First-principles data

Compound & Space group & System & Functional & Remark & Result \\
\hline
Ti3Sn & I4/mmm & (100) surface, 4.0 Å film & r²SCAN+D3(BJ) & - & density of states within about 0.2 eV of the Fermi level 0.995 states/eV per atom \\
RuFeSi & #63 & - & OFR2 & - & density of states within about 0.2 eV of the Fermi level 0.776 states/eV per atom; spin polarisation near the Fermi level -18.08 %; largest spin moment on one atom 1.990 μB \\
AlCu & - & (010)-oriented slab, ~8 Å thick, indexed on the ordered crystal's axes, outermost Al replaced by Ti & GGA-PBEsol & - & density of states within about 0.2 eV of the Fermi level 0.896 states/eV per atom \\
(10-10) Hf$_{2}$V$_{3}$Fe surface & #194 & 13.3 Å slab & HSE06 & - & density of states within about 0.2 eV of the Fermi level 0.495 states/eV per atom \\
(001) CoSn$_{4}$ surface & #142 & 5.8 Å slab & HSE06 & doubtful & density of states within about 0.2 eV of the Fermi level 0.591 states/eV per atom \\
Sn2HgBi2 & P-1 & (001) surface, 11.5 Å film & optB86b-vdW & - & density of states within about 0.2 eV of the Fermi level 0.575 states/eV per atom \\
(001) MoFe$_{2}$B$_{4}$ surface & #71 & 6.3 Å slab & GGA-PBEsol & - & density of states within about 0.2 eV of the Fermi level 0.578 states/eV per atom; spin polarisation near the Fermi level -27.54 %; largest spin moment on one atom 1.554 μB \\
V$_{4}$W$_{3}$Mn & #123 & - & SCAN+rVV10 & - & density of states within about 0.2 eV of the Fermi level 0.568 states/eV per atom \\
Sc$_{2}$FePt & - & (110)-oriented slab, approximately 11 Å thick, with Co on the outermost Fe sites & r²SCAN & - & density of states within about 0.2 eV of the Fermi level 0.616 states/eV per atom \\
SmPtSi & #109 & - & mTASK & - & density of states within about 0.2 eV of the Fermi level 1.233 states/eV per atom; spin polarisation near the Fermi level 66.07 %; largest spin moment on one atom 5.326 μB \\
(101) Ti$_{5}$AuIn$_{4}$ surface & #123 & 11.7 Å slab & LDA & - & density of states within about 0.2 eV of the Fermi level 1.050 states/eV per atom \\
Fe2Co & P-6m2 & - & HSE06 & doubtful: a missing or small moment may come from starting with too little spin, or none & density of states within about 0.2 eV of the Fermi level 0.889 states/eV per atom \\
AgCuS$_{6}$ & #12 & - & PBEsol+D3(BJ) & - & density of states within about 0.2 eV of the Fermi level 0.343 states/eV per atom \\
La$_{3}$Ru$_{2}$Cu$_{4}$ & #12 & - & GGA-PBEsol & - & density of states within about 0.2 eV of the Fermi level 0.621 states/eV per atom \\
(100) La$_{2}$AgCu surface & #31 & 4.7 Å slab & r²SCAN+SOC & - & density of states within about 0.2 eV of the Fermi level 1.127 states/eV per atom \\
tellurium (Te) & #221 & (001) face, 9.5 Å slab & GGA-PBEsol & - & density of states within about 0.2 eV of the Fermi level 0.707 states/eV per atom \\